DFT results

At the DFT-r2SCAN level, GaRbSi3As4 in Cm shows a density of 3.64 g cm⁻³ and a cohesive energy of the solid of 3.54 eV/atom.

According to DFT-r2SCAN, Li2Mn4CdP4 in P222 has a density of 3.90 g cm⁻³, a formation energy ΔEcp relative to the most competing phases of 21 meV per atom and a cohesive energy of the solid of 3.39 eV/atom.

At the DFT-PBE level, Ru3TaC in Pm-3m shows a density of 12.43 g cm⁻³, a formation energy ΔEcp relative to the most competing phases of 161 meV per atom, a cohesive energy of the solid of 7.33 eV/atom and an electronic DOS g(EF) of 0.672 per eV per atom.

According to DFT-PBE, Rb4Pb9 in I4mm has a density of 6.22 g cm⁻³, a formation energy ΔEcp relative to the most competing phases of 8 meV per atom and a cohesive energy of the solid of 2.44 eV/atom.

At the r²SCAN+rVV10 level, AgLaLi2P2 in P3m1 shows a density of 4.92 g cm⁻³ and a cohesive energy of the solid of 3.95 eV/atom.

According to DFT-r2SCAN, MnZn3 in P63/mmc has a density of 7.50 g cm⁻³, a formation energy ΔEcp relative to the most competing phases of -21 meV per atom, a cohesive energy of the solid of 2.01 eV/atom and an electronic DOS g(EF) of 0.39 per eV per atom.

At the DFT-r2SCAN level, LaAlMo2O6 in C2/m shows a density of 5.75 g cm⁻³ and a cohesive energy of the solid of 6.20 eV/atom.

According to DFT-r2SCAN, OsFeMn6Ge in Pmn2_1 has a density of 8.81 g cm⁻³, a cohesive energy of the solid of 4.07 eV/atom and an electronic DOS g(EF) of 0.51 per eV per atom.

At the DFT-r2SCAN level, Mn3CoS4 in Pm shows a density of 3.56 g cm⁻³, a formation energy ΔEcp relative to the most competing phases of 20 meV per atom and a cohesive energy of the solid of 4.23 eV/atom.

According to DFT-r2SCAN, Co2GdB2C in I4/mmm has a density of 7.94 g cm⁻³.

According to DFT-r2SCAN, MgAs2O6 in P-31m has a density of 5.00 g cm⁻³, a formation energy ΔEcp relative to the most competing phases of -49 meV per atom and a cohesive energy of the solid of 4.49 eV/atom.

According to DFT-r2SCAN, Ni12LiB6 in R-3m has a density of 6.96 g cm⁻³, a formation energy ΔEcp relative to the most competing phases of 16 meV per atom, a cohesive energy of the solid of 5.23 eV/atom and an electronic DOS g(EF) of 0.48 per eV per atom.

At the r²SCAN+rVV10 level, Mn2CaSb2 in P-3m1 shows a density of 5.03 g cm⁻³ and a cohesive energy of the solid of 3.57 eV/atom.

According to r²SCAN+rVV10, Pd2CoCs2Se4 in Fmmm has a density of 5.65 g cm⁻³, a formation energy ΔEcp relative to the most competing phases of 31 meV per atom and a cohesive energy of the solid of 3.70 eV/atom.

According to DFT-PBE, TiSi4C5 in P3m1 has a density of 3.45 g cm⁻³, a formation energy ΔEcp relative to the most competing phases of 169 meV per atom and a cohesive energy of the solid of 6.44 eV/atom.

According to r²SCAN+rVV10, CsAg2Sb2 in I4/mmm has a density of 6.58 g cm⁻³, a formation energy ΔEcp relative to the most competing phases of 170 meV per atom, a cohesive energy of the solid of 2.64 eV/atom and an electronic DOS g(EF) of 0.35 per eV per atom.